Crystal; Symmetry; Case; Theory; Remark; Formation energy [eV/atom]
ZnHg3TeSe3; Cm, no. 8; -; PET-OMat-S+D3(BJ) (machine-learned potential); -; -0.22
HfTa3C2; C2/m, no. 12; -; GGA-PBEsol; -; -0.64
Ti2InAl; P4/mmm, no. 123; -; vdW-DF3-opt2; doubtful: it includes the strain energy of another functional's geometry; -0.30
Ba2Au6Tl5Pb; Pm; -; HSE; doubtful: it includes the strain energy of another functional's geometry; -0.35
Sr2TeI2; R-3m, no. 166; -; r2SCAN+D3(BJ); -; -2.14
Ag2Al2S2TeSe; P1, no. 1; ordering with P1 symmetry, 50% of pairs unlike; LAK; doubtful: it includes the strain energy of another functional's geometry; -0.56
LaPt2Ge2; P4/nmm; -; GGA-PBEsol; -; -0.99
GdIn2; P6/mmm, no. 191; -; r²SCAN; -; -0.52
LaAlCl6; C2, no. 5; -; rev-vdW-DF2; -; -2.08
AlSiTaO6; P4_2nm, no. 102; -; MACE-MPA-0 (machine-learned potential); -; -2.96
stannite Cu2HgGeS4; I-42m; -; r2SCAN+D3(BJ)-ATM+SOC; -; -0.44
SnGe3C2; P3m1, no. 156; -; GGA-PBEsol; -; 0.64